Simulation summary

We ran HSE06 hybrid DFT on V_O in a-In-Ga-Zn-O (In:Ga:Zn = 2:3:1) (174-atom supercell, sample 4, E$_F$ at the CBM, referenced to ½O$_2$) (remark: a learned potential made the glass; not checked against measurements) and found that its formation energy of the most favorable site in the 0 charge state is 2.57 eV.
We ran HISS on interstitial H in amorphous InGaZnO4 of low density (5.53 g/cm³) (168-atom sample no. 8, Fermi level at the conduction band minimum, against ½H2) (remark: a learned potential made the glass; not checked against measurements) and found that its formation energy of the most favorable site in the +1 charge state is -0.82 eV and its formation energy at the most stable site in charge state -1 (hydride only at charge -1) is 0.01 eV.
We ran HISS on missing oxygen atom in amorphous In-Zn oxide with an In-to-Zn atomic ratio of 1:1 (162-atom supercell, sample 4, E$_F$ at the CBM, referenced to ½O$_2$) (remark: a learned potential made the glass; not checked against measurements) and found that its formation energy of the most favorable site in the +2 charge state is 2.33 eV and its formation energy of the most favorable site in the 0 charge state is 2.29 eV.
When missing oxygen atom in amorphous Ga-Zn oxide with an Ga-to-Zn atomic ratio of 1:2 (mean across samples, E$_F$ at CBM, reservoir ½O$_2$) is calculated with HSE06 hybrid DFT (remark: a learned potential made the glass; not checked against measurements), the formation energy of the most favorable site in the +2 charge state is 3.10 eV and the formation energy of the most favorable site in the 0 charge state is 2.82 eV.
We ran HISS on H interstitial in amorphous In-Ga-Zn-O (In:Ga:Zn = 2:1:1) (171-atom supercell, sample 8, E$_F$ at the CBM, referenced to ½H$_2$) (remark: a learned potential made the glass; not checked against measurements) and found that its formation energy of the most favorable site in the +1 charge state is -1.17 eV and its formation energy at the most stable site in charge state -1 (hydride only at charge -1) is 0.52 eV.
We ran r2SCAN meta-GGA on missing oxygen atom in amorphous In-Zn oxide with an In-to-Zn atomic ratio of 2:1 (168-atom supercell, sample 5, E$_F$ at the CBM, referenced to ½O$_2$) (remark: a learned potential made the glass; not checked against measurements) and found that its formation energy of the most favorable site in the 0 charge state is 2.57 eV.